When the gas-phase reaction SiH2Me2 → SiMe2 + H2 is calculated with CCSD(T)//PBE0-D3(BJ), the reaction enthalpy at 298 K is 231.6 kJ/mol. When the gas-phase ligand exchange MoH2Cp2 + Al(CH3)3 → MoH(CH3)Cp2 + AlH(CH3)2 is calculated with PBE0-D3(BJ)//ωB97X-D3(BJ) (remark: not checked against measurements), the reaction enthalpy at 298 K is 85.5 kJ/mol. We ran ωB97M(2)//PBE0-D3(BJ) on the gas-phase reaction Zr(iPr)Cl3 → ZrHCl3 + propene (remark: not checked against measurements) and found that its reaction enthalpy at 298 K is 128.3 kJ/mol. We ran ωB97M-V//PBE0-D3(BJ) on the gas-phase reaction MoCpH(CO)3 + NH3 → MoH(NH2)(CO)3 + CpH (remark: not checked against measurements) and found that its reaction enthalpy at 298 K is 239.4 kJ/mol, its Gibbs energy of reaction at 298 K and 1 bar is 229 kJ/mol, its Gibbs energy of reaction at 500 K and 1 bar is 221 kJ/mol and its Gibbs energy of reaction at 700 K and 1 bar is 213 kJ/mol.